gaseous ZnEt2(OMe2)⁺, doublet, cation of: (dimethyl ether)diethylzinc | ωB97X-D3(BJ) | shortest Zn–C bond length (central atom to ligand): 1.979 Å | longest centre–ligand distance r_max(Zn–C): 2.180 Å | d(Zn–O): 1.998 Å | bond angle ∠(C–Zn–C): 113 degrees | smallest ∠(C–Zn–O): 109 degrees | largest carbon–zinc–oxygen bond angle: 138 degrees
glassy InGaZnO₄, Zn atom (bonded to 5 O; 3.82 Å from the defect) at an O vacancy holding one H (charge +1; as H on metal; the missing O was bonded to 2 In, 1 Ga and 1 Zn; nearest metals Ga at 1.7 Å, In at 2.4 Å, Zn at 2.6 Å, In at 2.8 Å and Zn at 3.2 Å) | HSE06 on r2SCAN geometries (remark: such values missed their lab check; a learned potential made the glass) | ⁶⁷Zn C_Q: 41.3 MHz
dissociation of adsorbed CH₂NH into CHNH* and H* on Si-terminated NbSi₂(101̄2) | RPBE//rev-vdW-DF2 | energy barrier for the surface reaction from the adsorbed initial state: 0.79 eV | transition-state energy relative to the gas-phase reactant: -0.34 eV
a-InGaZnO (In:Ga:Zn = 3:2:1) with one O atom replaced by N, original local environment of the O site: 1 Ga at 1.91 Å, 2 In at 2.17 and 2.21 Å, 1 Zn at 2.24 Å | hybrid DFT (HSE06) (remark: a learned potential made the glass; not checked against measurements, and a related check on crystals missed; a single hole may be bound too weakly; one site in one model) | defect correlation energy U_eff: 0.14 eV
S on the Sc site at the Σ5 (210)[001] symmetric tilt grain boundary of L1_2 Al₃Sc, segregant areal density 0.89 nm^-2 | PBEsol + Landauer transport (remark: the same calculation in r2SCAN missed its lab check on pure metals' clean boundaries; may not be converged) | RA_doped − RA_clean: 0.39 fΩ m² | specific resistance (resistance × area): 1.87 fΩ m² | average probability of electron reflection: 51.9 % | Landauer conductance per unit cross-sectional area: 0.2783 ×10¹⁵ S/m²
twin boundary on the (314̄2) plane of hcp Hf | DFT (r2SCAN) (remark: may depend on the cell's size) | nearest-neighbor Hf-Hf distance (shortest): 2.77 Å
beta-silicon nitride (P6₃/m), Pd substitutional on Si, μ_tot(q = -2) = 2 μB, μ_tot(q = -3) = 1 μB | DD-r2SCAN (remark: such values missed their lab check) | E_rel (q = -2, from the q = -3 geometry): 1.24 eV | SHR in charge state -2, from the geometry of charge state -3: 48 | effective mode energy in charge state -2, one-dimensional -2/-3 configuration coordinate: 23 meV | E_rel (q = -3, from the q = -2 geometry): 0.76 eV | SHR in charge state -3, from the geometry of charge state -2: 29 | effective mode energy in charge state -3, one-dimensional -2/-3 configuration coordinate: 20 meV
Si₀.₅Ge₀.₅(100)(2×1) with one Cl per dimer atom, etch step (*Si)GeCl3 + HCl(g) → *SiH + GeCl4(g) (HCl breaking the last Ge-Si back bond; once the site has reacted with 2 Cl2), initial first coordination shell of one Ge: Cl at 2.17, 2.17, 2.17 Å and Si at 2.52 Å, in-plane cell area 1.22 nm² | r2SCAN+rVV10 (remark: this method missed its lab check on barriers; a barrierless path may exist; a higher saddle may lie on the way; includes the strain of a crowded layer; one random arrangement of the alloy; the saddle covers only a later part of the step; the saddle covers only part of the step) | ETS − E_products(ads): 2.58 eV